{"formula": "CaGa2P2", "sg": "P63/mmc", "xc": "r²SCAN + spin-orbit coupling", "remark": "The undoped crystal's own electrons and holes change the coefficient by 10 μV/K or more up to 10¹⁸ per cm³ at 600 K and up to 10¹⁹ at 900 K, and the second set's often at heavier doping and lower temperature too. Those values hang on the gap, and on giving electrons and holes the same relaxation time. r2SCAN usually makes a gap too narrow. HSE06 gives these bands a gap of 0.76 eV", "undoped Seebeck coefficient (a, 300 K) [μV/K]": -331, "undoped Seebeck coefficient (a, 600 K) [μV/K]": -258, "undoped Seebeck coefficient (a, 900 K) [μV/K]": -226, "undoped Seebeck coefficient (c, 300 K) [μV/K]": 725, "undoped Seebeck coefficient (c, 600 K) [μV/K]": 384, "undoped Seebeck coefficient (c, 900 K) [μV/K]": 273}
{"formula": "SrNbVO₆", "sg": "No. 143", "case": "electron transport", "xc": "r²SCAN + spin-orbit coupling", "remark": "The electrons are so heavy that they may hop rather than move in bands, which the calculation assumes", "Seebeck coefficient at 300 K (doping 1e+18 per cm³) [μV/K]": -820, "Seebeck coefficient at 300 K (doping 1e+19 per cm³) [μV/K]": -622, "Seebeck coefficient at 300 K (doping 1e+20 per cm³) [μV/K]": -424, "Seebeck coefficient at 300 K (doping 1e+21 per cm³) [μV/K]": -223}
{"formula": "SnTe", "sg": "Pnma", "xc": "r²SCAN + spin-orbit coupling", "remark": "The undoped crystal's own electrons and holes change the coefficient by 10 μV/K or more up to 10¹⁸ per cm³ at 300 K, up to 10¹⁹ at 600 K and up to 10²⁰ at 900 K, and the second set's often at heavier doping and lower temperature too. Those values, of which some even have their sign reversed, hang on the gap, and on giving electrons and holes the same relaxation time. r2SCAN usually makes a gap too narrow. HSE06 gives these bands a gap of 0.37 eV", "undoped Seebeck coefficient (c, 300 K) [μV/K]": 431, "undoped Seebeck coefficient (c, 600 K) [μV/K]": 274, "undoped Seebeck coefficient (c, 900 K) [μV/K]": 197}
{"formula": "ordered Hg₀.₅Zn₀.₅Se", "sg": "No. 31", "case": "electron transport", "xc": "r²SCAN + spin-orbit coupling", "remark": "The undoped crystal's own electrons and holes change the coefficient by 10 μV/K or more up to 10¹⁸ per cm³ at 600 K and up to 10¹⁸ at 900 K, and the second set's often at heavier doping and lower temperature too. Those values hang on the gap, and on giving electrons and holes the same relaxation time. r2SCAN usually makes a gap too narrow. HSE06 gives these bands a gap of 0.82 eV", "highest power factor over relaxation time (300 K) [×10¹⁰ W/(m K² s)]": 0.81, "highest power factor over relaxation time (600 K) [×10¹⁰ W/(m K² s)]": 2.3, "highest power factor over relaxation time (900 K) [×10¹⁰ W/(m K² s)]": 4.4}